With PET-OMat-S+D3(BJ) (machine-learned potential), we obtain for the beryllium oxide BeO (space group P6_3/m) (at 3 GPa) a directionally averaged lattice thermal conductivity κL at 300 K of 99.12 W/(m K), a κph(300 K) perpendicular to the c axis of 64.71 W/(m K), a phonon thermal conductivity along the c-axis at 300 K of 167.9 W/(m K) and a mean κ_lat of the monoisotopic crystal at T = 300 K of 99.47 W/(m K). Experimentally, BeO (P63mc) at ambient pressure has a thermal conductivity of 250 W/(m K) (substrate). Experimentally, BeO (bromellite, P63mc) at ambient pressure has a thermal conductivity of 370 W/(m K) (in the basal plane). Experimentally, BeO (wurtzite, P63mc) at ambient pressure has a thermal conductivity of 250 W/(m K) (ceramic).

With r2SCAN+D3(BJ), we obtain for the zirconium sulfide ZrS3 (space group P2_1/m) (+1.5% uniaxial strain along [100]) an elastic strain energy of 1.374 meV atom⁻¹ and a longitudinal stress in uniaxial tension (+) or compression (−) of 1.476 GPa.

With HISS, we obtain for W2IrPt (space group Cmmm) (remark: doubtful) an average band velocity magnitude at EF of 6.321 10⁵ m/s.

Calculations on Rb2LuGaBrCl5 (space group P1) with TM (remark: doubtful: it includes the strain energy of another functional's geometry) yield a ΔE_mix vs. R-3 Rb2LuGaBr6 and R-3 Rb2LuGaCl6 of -2.464 meV atom⁻¹.

With PET-MAD-S 1.6 (machine-learned potential), we obtain for the barium lanthanum selenide BaLa2Se3 (space group P-3m1) (+1.2% shear strain between [11-20] and [0001]) a lowest zone-center optical phonon frequency (negative if imaginary) of 69.02 cm^-1.

With HSE06, we obtain for HfPd2 intermetallic (space group Immm) (on the lattice of TaPd2) a D(E) averaged from about 0.2 eV below to about 0.2 eV above EF of 0.394 states/eV per atom and an average band velocity magnitude at EF of 6.222 10⁵ m/s.

With MACE-MPA-0 (machine-learned potential), we obtain for VNb intermetallic (space group P4/nmm) a lowest zone-center optical phonon frequency (negative if imaginary) of 110.7 cm^-1.

With OFR2, we obtain for Ru7Al intermetallic (space group Fm-3m) a cell volume per atom of 13.5 Å³/atom.

Calculations on the potassium lutetium niobium oxide KLu2NbO6 (space group C2/m) with SevenNet-l3i5 (machine-learned potential) yield a cell volume per atom of 13.7 Å³/atom.

Calculations on the rubidium lithium hafnium selenide Rb2Li2HfSe4 (space group C222) with LDA yield a directionally averaged hole effective mass (harmonic mean) of 1.009 m_0.

With optB88-vdW, we obtain for CuInGe (space group F-43m) (on the lattice of LiInGe) a D(E) averaged from about 0.2 eV below to about 0.2 eV above EF of 0.325 states/eV per atom and an average band velocity magnitude at EF of 8.325 10⁵ m/s.

With mBEEF, we obtain for Ca2AgY (space group P4mm) (on the lattice of Ca2MgY) a D(E) averaged from about 0.2 eV below to about 0.2 eV above EF of 1.046 states/eV per atom and an average band velocity magnitude at EF of 2.892 10⁵ m/s.